First-principles data

formula & symmetry & functional & result \\
\hline
K2CuCl2F2 & Cmce & r²SCAN+U & n(F 2p) per atom summed over filled states 5.8; centroid of the occupied F 2p PDOS (E_VBM = 0) -2.65 eV \\
RbGaSnF6 & #143 & HSE06 & calculated Eg^dir 6.02 eV; calculated band gap with SOC 5.79 eV; calculated direct gap Eg,dir with spin-orbit coupling included 5.97 eV \\
Cs2ZnPdCl6 & #139 & r²SCAN+SOC & hole-band spin splitting 0.00 meV; valence-band spin-splitting coefficient α 0.00 eV Å; conduction band spin-splitting energy 0.00 meV; SOC-induced spin-splitting parameter α (conduction band) 0.00 eV Å \\
NbRuIrPt & #47 & r2SCAN & average Bader volume per Nb atom 11.4 Å3; average Bader volume per Ru atom 14.5 Å3; average Bader volume per Ir atom 16.8 Å3; average Bader volume per Pt atom 16.9 Å3 \\
Y2Co2Ga3 & C2/m & r2SCAN & unscreened plasma frequency 2.39 eV; rms band velocity at the Fermi level 2.52 ×10⁵ m/s; product of resistivity and mean free path 23.4 ×10⁻¹⁶ Ω m²; lowest plasma frequency ωp 2.12 eV; max. plasma freq. 2.58 eV; figure of merit ρλ along the optimal transport axis 20.5 ×10⁻¹⁶ Ω m² \\
CaPdSi2 & #71 & r2SCAN & Ca 3d contribution to N(EF) in states per eV per Ca atom 0.30; Pd 4d contribution to N(EF) in states per eV per Pd atom 0.14; Si 3p contribution to N(EF) in states per eV per Si atom 0.32 \\
C20H22AuF6N2O6Sb & P-1 & r²SCAN+rVV10 & ΔHf -0.5 eV atom⁻¹ \\
Sr4PBr5 & C2/m & r²SCAN+rVV10 & hole eff. mass (b direction) 0.47 m_e; mh* along c 3.9 m_e \\
MnNi3Al4 & #123 & r2SCAN & interband contribution to ε2 at 3 eV 13; interband contribution to ε2 at 5 eV 8.7 \\
Ni4CBi2 & #139 & r2SCAN & resistivity–mean free path product along the worst axis 14.1 ×10⁻¹⁶ Ω m² \\
SrGe2As2 & P42mc & r²SCAN+rVV10 & shortest Ge–As bond length 2.41 Å; shortest Sr–As bond length 3.26 Å \\
C14H30CuN8O2S2 & #2 & r²SCAN+rVV10 & average Bader volume per Cu atom 10.5 Å3; average Bader volume per C atom 7.8 Å3; average Bader volume per O atom 16.1 Å3; average Bader volume per N atom 13.3 Å3; average Bader volume per H atom 5.6 Å3; average Bader volume per S atom 27.6 Å3 \\
Na2NpTi2S6 & C2/m & r2SCAN & shortest Ti–S bond length 2.47 Å; shortest Np–S bond length 2.69 Å; shortest Na–S bond length 2.81 Å \\
Sr3PbBr8 & #21 & r²SCAN shifted to the HSE06 gap+SOC & n∞ 1.80; high-frequency dielectric constant 3.23; real refractive index (589 nm) 1.85; birefringence Δn at long wavelengths 0.030; Δn(589 nm) 0.034; Abbe no. 20 \\
K2TlPaF8 & #119 & r2SCAN & Vzz(Tl) -3.85 ×10²¹ V/m²; EFG asymmetry parameter η at the Tl site 0.00; Vzz(Pa) 0.78 ×10²¹ V/m²; EFG asymmetry parameter η at the Pa site 0.00; Vzz(F) 4.88 ×10²¹ V/m²; EFG asymmetry parameter η at the F site 0.17 \\
La4C2Cl5 & Immm & r²SCAN+rVV10 & unscreened intraband plasma energy 1.84 eV; smallest eigenvalue of the unscreened plasma frequency tensor 0.16 eV; energy of the lowest-lying plasmon 1.07 eV; onset of interband transitions 0.51 eV; width of the transparency window above the plasmon 0.38 eV; solar absorptivity of the opaque material 73 % \\
Li3LaPu2S6 & #12 & r2SCAN & electron DOS effective mass 17 m_e; conduction band effective density of states Nc at 300 K 1.7e+21 cm⁻³; E(next same-spin CB) − E(lowest CB) 0.00 eV; density-of-states mass md* for holes 21 m_e; hole effective density of states (Nv) at 300 K 2.4e+21 cm⁻³; energy offset ΔE to the next same-spin valence band 0.00 eV \\
K2MoO3S & #12 & r²SCAN shifted to the HSE06 gap & absorption threshold for vertical transitions at α = 1 μm⁻¹ 4.15 eV; calculated onset energy in excess of the band gap Eg 0.12 eV; absorption threshold for vertical transitions at α = 10 μm⁻¹ 4.29 eV; absorption coefficient at 589 nm from direct transitions 0.00 per μm; ideal PCE at 0.5 μm absorber thickness (direct transitions only) 0.0 % \\
MgPt & Pm-3m & r2SCAN & Bader partial charge averaged over Mg sites 1.63 e; Bader partial charge averaged over Pt sites -1.63 e \\
Mg3Ga3Sn & #65 & r2SCAN & Ga 4s contribution to N(EF) in states per eV per Ga atom 0.12; Ga 4p contribution to N(EF) in states per eV per Ga atom 0.31; Sn 5s contribution to N(EF) in states per eV per Sn atom 0.037; Sn 5p contribution to N(EF) in states per eV per Sn atom 0.44 \\
Ag5CuF6 & P-1 & r2SCAN & Bader partial charge averaged over Ag sites 0.62 e; Bader partial charge averaged over Cu sites 1.36 e; Bader partial charge averaged over F sites -0.74 e \\
Ca3Au8Bi & #160 & r2SCAN & calculated band gap with SOC 0.00 eV \\
CoPO4 & #63 & r²SCAN+U & single-crystal elastic constant C44 91.6 GPa; single-crystal elastic constant C55 75.2 GPa; single-crystal elastic constant C66 70.1 GPa \\
Ca2Au6Ga & P-3m1 & r2SCAN & Vzz(Ca) 0.10 ×10²¹ V/m²; EFG asymmetry parameter η at the Ca site 0.00; magnitude of the Ca quadrupole coupling constant 0.100 MHz; highest zero-field quadrupole resonance frequency of the Ca nuclei 0.021 MHz; Vzz(Ga) -2.58 ×10²¹ V/m²; EFG asymmetry parameter η at the Ga site 0.00 \\